Computed values

crystal, symmetry, system, functional, remark, result
amorphous HfO2 surface bearing 6.7 OH groups per nm², -, "reaction [C5H7O2]* + HfCl4 → Cl* + [C5H7O2]HfCl3* at a full inhibitor layer of acetylacetone (enol) (bound by Hacac + OH* → C5H7O2* + H2O; 3.3 per nm²), 1.19 nm² cell", HSE06-D3(BJ)//r2SCAN+rVV10, not checked against measurements; in the adsorbed product the ligand only bridges to the surface; one patch of a glass that a learned potential made, adsorbed-product state energy with respect to the isolated reactants -2.03 eV
bismuth at the Σ9 (221)[1-10] symmetric tilt grain boundary in fcc copper, -, one solute atom per 0.77 nm², DFT-PBEsol, only its sign in r2SCAN was checked against measurements, "Rice-Wang strengthening energy per solute atom (positive = strengthening, negative = embrittling), solute in its most stable site on either fracture surface -2.27 eV"
bulk HfF4, C2/c, etch reaction HfF4(s) + 2 HCl(g) → HfF2Cl2(g) + 2 HF(g), r2SCAN+rVV10, -, overall reaction energy per removed atom 3.09 eV
CH3CHOH* on Ru(0001) at an EtCp precoverage of 1.9 nm⁻², -, 1.59 nm² cell, rev-vdW-DF2, this method missed its lab check on clean surfaces, "formation energy referenced to gas-phase CH4, H2O and H2 1.41 eV"